First-principles data

[PBEsol] In2ScAl5N8 (indium scandium aluminum nitride) [Cm]: formation energy = -1.06 eV/atom
[SevenNet-0 (machine-learned potential)] Mo12IrPt3 [Fm-3]: bulk modulus = 278 GPa
[MACE-MPA-0 (machine-learned potential)] Ga3Al2P2Sb3 [I-4m2]: bulk modulus = 61 GPa
[r²SCAN+rVV10] TaF4 [I4/mmm]: elastic constant C33 = 45.63 GPa, elastic constant C44 = 22.19 GPa, Poisson's ratio (Hill average) = 0.238